Q: What does PBEsol ΔSCF on r²SCAN+rVV10 geometries give for a Cl atom (in CH3Cl2Si; bonded to Si, and to Ni of the surface) of reacted SiMeCl3 (split into CH3Cl2Si (on Ni and Si) and Cl (on Si)) on clean (010) face of orthorhombic NiSi (Pnma, shortest axis b) (at a coverage of 0.89/nm²) (remark: its lab check passed, but had no case like this; the thin slab distorts; the surface is metastable, as it has a lower form; other products may be lower)?
A: The Cl 2p3/2 core-electron binding energy (CEBE) from E_F on a scale anchored to one measured line is 199.52 eV.

Task: estimate the PBEsol ΔSCF on r²SCAN+rVV10 geometries result for a Cl atom (in Cl3Zr; bonded to Zr) of the adsorbed product of the step O-H* + ZrCl4 → O-ZrCl3* + HCl on hydroxylated (-111) surface of monoclinic HfO2 with 2.3 terminal and 2.3 bridging OH groups per nm² (at a coverage of 0.76/nm²) (remark: its lab check passed, but had no case like this; the product may have lower forms).
Answer: Cl 2p3/2 XPS binding energy referred to the vacuum level of the surface before adsorption and calibrated to a single measured peak 203.74 eV

Task: estimate the r²SCAN ΔSCF on r²SCAN+rVV10 geometries result for a Cl atom (in Cl3H2HfO3Si; bonded to Hf; one of 3 alike) of the adsorbed product of the step Si-O-H* + HfCl4 → Si-O-HfCl3* + HCl (earlier: SiCl4 binds at O-H and loses Cl as HCl, then H2O replaces the grafted group's Cl with OH, releasing HCl (three times)) on hydroxylated α-cristobalite SiO2(101) (single silanols, 4.9 OH/nm²) (at a coverage of 0.61/nm²) (remark: its lab check passed, but had no case like this; the product may have lower forms).
Answer: Cl 2p3/2 XPS binding energy referred to the vacuum level of the surface before adsorption and calibrated to a single measured peak 204.54 eV

Task: estimate the HSE06 ΔSCF on r²SCAN+rVV10 geometries result for a Cl atom (bonded to Ti; one of 4 alike) of intact adsorbed TiCl4 on OH-terminated amorphous Al2O3 (7.2 OH nm⁻²) (at a coverage of 0.90/nm²) (remark: its lab check passed, but had no case like this; one small patch, and a learned potential made the glass; the surface is metastable, as it has a lower form).
Answer: Cl 2p3/2 XPS binding energy referred to the vacuum level of the surface before adsorption and calibrated to a single measured peak 203.65 eV

Q: What does PBEsol ΔSCF on r²SCAN+rVV10 geometries give for a Cl atom (in Cl3Hf; bonded to Hf; accepting an H bond from N; one of 2 alike) of the adsorbed product of the step N-H* + HfCl4 → N-HfCl3* + HCl on β-Si3N4(0001) surface with 6.0 NH2 and 6.0 NH groups per nm² (at a coverage of 0.67/nm²) (remark: its lab check passed, but had no case like this; the product may have lower forms)?
A: The Cl 2p3/2 XPS binding energy referred to the vacuum level of the surface before adsorption and calibrated to a single measured peak is 201.66 eV.

Q: What does PBEsol ΔSCF on r²SCAN+rVV10 geometries give for a Cl atom (bonded to Mo, and to Ru of the surface; one of 2 alike) of intact adsorbed MoCl5 on Ru(0001), with a quarter layer of O in hcp hollows (2×2) (coverage 0.99 per nm²) (remark: its lab check passed, but had no case like this; at best metastable, as a reacted form is lower)?
A: The Cl 2p3/2 core-electron binding energy (CEBE) from E_F on a scale anchored to one measured line is 198.31 eV.

Task: estimate the r²SCAN ΔSCF on r²SCAN+rVV10 geometries result for a Cl atom (bonded to Al and 2 Ru of the surface) of reacted AlCl3 (split into AlCl2 (on Ru) and Cl (on Al and Ru)) on bare RuAl(110) surface (at a coverage of 1.00/nm²) (remark: its lab check passed, but had no case like this; other products may be lower).
Answer: Cl 2p3/2 core-electron binding energy (CEBE) from E_F on a scale anchored to one measured line 198.84 eV

Q: What does r²SCAN ΔSCF on r²SCAN+rVV10 geometries give for a Cl atom (in Cl2HSi; bonded to Si; one of 2 alike) of reacted SiHCl3 (split into Cl2H2OSi (with OH from the slab, with no bond to the surface) and Cl (on Si)) on Si(100)-(2×1), with one OH and one H on each dimer, and every OH on the same side of the row (coverage 0.85 per nm²) (remark: its lab check passed, but had no case like this; other products may be lower)?
A: The Cl 2p3/2 XPS binding energy referred to the vacuum level of the surface before adsorption and calibrated to a single measured peak is 204.64 eV.

Task: estimate the r²SCAN ΔSCF on r²SCAN+rVV10 geometries result for a Cl atom (in Cl2Ti; bonded to Ti, and to Mo of the surface) of reacted TiCl4 (split into Cl2Ti (on Mo and O) and 2 × Cl (on Mo)) on 0.5 ML O(3-fold hollow)/Mo(110)-(2×1) (at a coverage of 0.89/nm²) (remark: its lab check passed, but had no case like this; other products may be lower).
Answer: Cl 2p3/2 core-electron binding energy (CEBE) from E_F on a scale anchored to one measured line 199.00 eV

Q: What does RPBE ΔSCF on r²SCAN+rVV10 geometries give for a Cl atom (bonded to Si) of intact adsorbed SiH3Cl on bare Cu(111) surface (at a coverage of 1.14/nm²) (remark: its lab check passed, but had no case like this; at best metastable, as a reacted form is lower)?
A: The Cl 2p3/2 core-electron binding energy (CEBE) from E_F on a scale anchored to one measured line is 199.14 eV.

Q: What does r²SCAN ΔSCF on r²SCAN+rVV10 geometries give for a Cl atom (bonded to Hf, and to Ga of the surface) of intact adsorbed HfCl4 on InGaZnO4 (amorphous, bare surface) (at a coverage of 0.86/nm²) (remark: its lab check passed, but had no case like this; one small patch, and a learned potential made the glass)?
A: The Cl 2p3/2 XPS binding energy referred to the vacuum level of the surface before adsorption and calibrated to a single measured peak is 204.74 eV.

Q: What does r²SCAN ΔSCF on r²SCAN+rVV10 geometries give for a Cl atom (in ClOS; bonded to S) of reacted SOCl2 (split into ClOS (on Si) and Cl (on Ge)) on Si0.5Ge0.5(100)-(2×1), with one H on each dimer atom (coverage 0.82 per nm²) (remark: its lab check passed, but had no case like this; one random arrangement of the alloy; other products may be lower; less sure, as electrons probably drifted into a level that the hole pulls down)?
A: The Cl 2p3/2 XPS binding energy referred to the vacuum level of the surface before adsorption and calibrated to a single measured peak is 204.28 eV.